First-principles data

* MoP (P-6m2), interstitial C, another low site, C next to 1 P and 3 Mo, host P displaced off the lattice sites, 0.95 Å from the nearest ideal P site: RPBE on rescaled r2SCAN geometries (remark: not checked against measurements) ΔE without ZPE vs. the lowest-energy r2SCAN site (C next to 3 Mo and 6 P) 0.11 eV
* Co (Fm-3m), interstitial P, ferromagnetic, another low site, P next to 6 Co, host Co displaced off the lattice sites, 1.32 Å from the nearest ideal Co site: RPBE (remark: not checked against measurements) ΔE above the RPBE lowest-energy site, where P has 6 Co neighbors, excluding ZPE 0.03 eV
* Pt (Fm-3m), interstitial S, another low site, S next to 6 Pt, 1.97 Å from the nearest ideal Pt site: r2SCAN+rVV10 on rescaled r2SCAN geometries (remark: not checked against measurements; run without spin, though r2SCAN would give the crystal moments; the small cell strains the interstitial, raising its energy) relative energy E<sub>rel</sub> with respect to the site most favoured by r2SCAN (S with 4 neighbouring Pt, no zero-point correction) 0.10 eV
* IrSi (iridium monosilicide) (Pnma), phosphorus interstitial defect (P<sub>i</sub>), another low site, P takes a site of Si and pushes that atom out, P next to 6 Ir and 2 Si, host Si displaced off the lattice sites, 0.06 Å from the nearest ideal Si site: PBEsol on rescaled r2SCAN geometries (remark: not checked against measurements; the lowest interstitial has a host atom off its site, which may take a high barrier to reach) energy relative to the most stable r2SCAN site (P with 6 Ir and 2 Si neighbors, host Si displaced off the lattice sites) excluding zero-point energy 0.13 eV
* TaN (tantalum mononitride) (P-62m), boron interstitial defect (B<sub>i</sub>), another low site, B takes a site of N and pushes that atom out, B next to 5 Ta and 1 N, host N displaced off the lattice sites, 0.06 Å from the nearest ideal N site: PBEsol on rescaled r2SCAN geometries (remark: not checked against measurements) ΔE vs. r2SCAN ground-state site (B coordinated by 1 N, off-site host N), excl. ZPE 0.09 eV
* TaSi<sub>2</sub> (tantalum disilicide) (P6<sub>2</sub>22), oxygen interstitial defect (O<sub>i</sub>), another low site, O next to 2 Si and 2 Ta, 1.40 Å from the nearest ideal Si site: PBEsol on rescaled r2SCAN geometries (remark: not checked against measurements) relative energy E<sub>rel</sub> with respect to the site most favoured by r2SCAN (O with 2 neighbouring Si, no zero-point correction) 0.09 eV